Simulation summary

orthorhombic WTiO₄ (Pmc2₁), F substituting for O (next to 2 W), site fraction 1/16 by DFT (r2SCAN) (remark: doubtful: the average over energy may be far from the value at the Fermi level itself, and can even change the other way) => density of states within about 0.4 eV of the Fermi energy 0.314 states/eV per atom
monoclinic SrZrO₃ (001) (C2/c), t_film = 11.1 Å by rSCAN => calculated lowest direct bandgap 3.979 eV
rhombohedral Nb₂VWC₃ (11-20) (R3m), t_film = 6.1 Å by DFT (r2SCAN) => calculated band gap E_g 0.00 eV
orthorhombic Ca₅MgGa₂ (Fmmm), neutral Ga on the Ca site (14-fold site), supercell of 32 atoms by DFT-LDA => density of states within about 0.4 eV of the Fermi energy 0.862 states/eV per atom